1. Ca2TaPt4Ge3 (space group P-4m2): DFT-r2SCAN resistivity times mean free path along worst axis 27.4 ×10⁻¹⁶ Ω m²
2. Ba2Au4Zn3Al (space group P-4m2): DFT-r2SCAN bulk modulus 66 GPa
3. YSnOSe2 (space group P4/nmm): r2SCAN+rVV10 absorption of a small sphere in water (400 to 700 nm) 8.0 μm²/μm³, absorption of a small sphere in water (700 to 1350 nm) 18 μm²/μm³
4. Sr<sub>2</sub>Ir<sub>3</sub>Zn<sub>9</sub> intermetallic (space group C2/c): DFT-r2SCAN energy of formation -0.31 eV/atom
5. yttrium molybdenum oxide Y<sub>3</sub>MoO<sub>7</sub> (space group C222<sub>1</sub>): r2SCAN+U gap slope with pressure 7.2 meV/GPa, calculated gap slope with log volume -0.98 eV, calculated least direct gap slope with log volume -0.77 eV, log moment slope with log volume 0.20, hydrostatic bulk modulus 137 GPa
6. silver lanthanum molybdate (LaAgMo<sub>2</sub>O<sub>8</sub>) (space group I-4): DFT-r2SCAN bulk over shear modulus 2.92, longitudinal sound speed 4.60 km/s, transverse sound speed 2.23 km/s, mean sound speed 2.50 km/s, Debye temperature 310 K, minimum lattice thermal conductivity 0.87 W/(m K)
7. scandium nickel nitride Sc<sub>6</sub>Ni<sub>2</sub>N (space group P2<sub>1</sub>/c): DFT-r2SCAN resistivity times mean free path along worst axis 34.4 ×10⁻¹⁶ Ω m²
8. Sc3RhGaAl2Sn2 (space group Amm2): DFT-r2SCAN electrons per atom (filled shells, Sn 5p) 3.1, band centre from the Fermi level (filled shells, Sn 5p) -3.23 eV
9. Ba2AgIn (space group P21/m): DFT-r2SCAN interband ε2 (0.5 eV) 48, interband ε2 (0.75 eV) 43, interband ε2 (1 eV) 24, interband ε2 (1.25 eV) 22, interband ε2 (1.5 eV) 17, interband ε2 (2 eV) 11
10. Pd<sub>4</sub>Ag<sub>7</sub>Au intermetallic (space group P-1): DFT-r2SCAN states at the Fermi level per eV per atom of its element (Pd 4d) 0.34, states at the Fermi level per eV per atom of its element (Ag 4d) 0.047, states at the Fermi level per eV per atom of its element (Au 5d) 0.066
11. Ca2SnGeN4 (space group Pmn21): DFT-HSE06 calculated band gap 2.10 eV
12. cesium potassium magnesium bromide CsK<sub>2</sub>MgBr<sub>5</sub> (space group Immm): r2SCAN+rVV10 energy above hull 28 meV/atom, cohesive energy 3.23 eV/atom, density 3.43 g/cm³
13. silver rhenium fluoride Ag<sub>2</sub>ReF<sub>7</sub> (space group C2/c): DFT-r2SCAN Neel temperature 4.7 K, mean field temperature 20 K, Curie Weiss temperature -23 K, magnon bandwidth 5.7 meV, fastest magnon speed 3.6 km/s, slowest magnon speed 0.10 km/s
14. Na<sub>8</sub>OBr<sub>3</sub>Cl<sub>3</sub> (space group R-3m): r2SCAN+rVV10 field gradient Vzz (O) -0.31 ×10²¹ V/m², field gradient's asymmetry (O) 0.00, quadrupole coupling size (O) 0.193 MHz, highest NQR line (O) 0.058 MHz, field gradient Vzz (Br) 3.47 ×10²¹ V/m², field gradient's asymmetry (Br) 0.93
15. C<sub>9</sub>H<sub>6</sub>O (space group P2<sub>1</sub>2<sub>1</sub>2<sub>1</sub>): DFT-HSE06 calculated band gap 3.27 eV
16. iron rhodium silicide Fe<sub>6</sub>RhSi (space group P4/mmm): DFT-r2SCAN unscreened plasma energy of free electrons 5.08 eV, least unscreened plasma energy over polarisations 4.93 eV, lowest plasmon 16.75 eV, plasmonic quality −ε1/ε2 at 633 nm 0.31, sunlight absorbed by an opaque piece 36 %, daylight through a 10 nm film 21 %
17. CuKSbCl<sub>6</sub> (space group P1): r2SCAN+rVV10 energy of formation -1.23 eV/atom
18. calcium hafnium selenide CaHf<sub>4</sub>Se<sub>8</sub> (space group R-3m): r2SCAN+rVV10 plasma frequency 3.16 eV, rms Fermi velocity 5.58 ×10⁵ m/s, resistivity times mean free path 28.2 ×10⁻¹⁶ Ω m², lowest plasma frequency 1.41 eV, highest plasma frequency 3.74 eV, resistivity times mean free path along best axis 20.3 ×10⁻¹⁶ Ω m²
19. Cr<sub>2</sub>CoNi<sub>6</sub> intermetallic (space group Fmmm): DFT-r2SCAN shear modulus 93.2 GPa, Young's modulus 238 GPa, Poisson ratio 0.28, density 8.64 g/cm³, hydrostatic bulk modulus 178 GPa, universal anisotropy index 1.6
20. NiSb<sub>2</sub>Se<sub>4</sub> (space group C2/m): r2SCAN+rVV10 gap slope with pressure -197 meV/GPa, calculated gap slope with log volume 4.76 eV, calculated least direct gap slope with log volume 4.91 eV, log moment slope with log volume 0.31, hydrostatic bulk modulus 24.2 GPa
21. scandium iridium silicide Sc<sub>2</sub>IrSi (space group Amm2): DFT-r2SCAN absorption of a small sphere in water (400 to 700 nm) 18 μm²/μm³, absorption of a small sphere in water (700 to 1350 nm) 4.1 μm²/μm³
22. Ca2LuRuO6 (space group C2/m): r2SCAN shifted to the HSE06 gap refractive index at long wavelengths 2.27, electronic permittivity 5.15, refractive index at 589 nm 2.43, birefringence at long wavelengths 0.032, birefringence at 589 nm 0.058, onset of direct absorption at 1 per μm 2.81 eV
23. Sr<sub>3</sub>Ag<sub>3</sub>Al intermetallic (space group C2/m): DFT-r2SCAN bulk modulus 34 GPa
24. calcium europium iridium oxide CaEu<sub>2</sub>IrO<sub>6</sub> (space group P2<sub>1</sub>/c): DFT-r2SCAN states at the Fermi level 0.70 per eV per atom